Simulation summary

Cd3Hg3S4Se2 [P3m1]
functional: HSE06
enthalpy of formation: -0.50 eV per atom

Ti3Fe2Zn [P4/mmm]
functional: r2SCAN+rVV10
theoretical E_gap: 0.00 eV

Mg3Se2Te [Imm2]
functional: HSE06
remark: without LO-TO splitting
maximum zone-center phonon frequency (no LO-TO splitting): 293 1/cm

Ta5Mn [P4/mmm]
functional: HSE06
DOS near EF (about ±0.2 eV): 0.708 states/eV per atom

In2Te5 (diindium pentatelluride) [C2/m], +2.25% uniaxial strain along [010]
functional: rVV10
strain energy per atom: 2.269 meV atom⁻¹
uniaxial stress (+ tensile, − compressive): 0.901 GPa

ordered Cs0.5Rb0.5SrP [P4mm]
functional: HSE06
theoretical lowest direct band-gap energy E_dir: 1.917 eV

Ta2Ti2Ir3Rh [Fmmm]
functional: HSE06
enthalpy of formation: -0.80 eV per atom

Pt4Al3Sn5 [P-43m]
functional: PBEsol
Debye temperature (elastic): 239.9 K

BaGaGeF [P4/nmm]
functional: HSE03
DOS near EF (about ±0.2 eV): 0.090 states/eV per atom

Y4CuZn2Al [R-3m]
functional: BEEF-vdW
remark: doubtful: it includes the strain energy of another functional's geometry
enthalpy of formation: -0.36 eV per atom

Ba3SiSe4O [R3m]
functional: PBEsol
polycrystalline shear modulus in the Voigt-Reuss-Hill approximation: 14.05 GPa
VRH-averaged elastic modulus E: 37.46 GPa
elastic modulus C11: 74.22 GPa
elastic modulus C12: 46.41 GPa
elastic modulus C13: 23.24 GPa
elastic modulus C33: 37.79 GPa

Pt6Zn2N [P4/mmm]
functional: LDA
theoretical E_gap: 0.00 eV

YCuIn3 [I4mm]
functional: LDA
atomic volume: 21.2 Å^3/atom

YNi2Zn4 [I4/mmm]
functional: HISS
theoretical E_gap: 0.00 eV

In2Ga2AlAs5 [I-4m2], +1.6% biaxial strain in the (001) plane, other dimensions held
functional: PBEsol
remark: without LO-TO splitting
maximum zone-center phonon frequency (no LO-TO splitting): 344 1/cm

TaW2B6 [R-3m]
functional: N12
DOS near EF (about ±0.4 eV): 0.361 states/eV per atom
Γ-point frequency of the computational cell's topmost phonon branch: 851.1 1/cm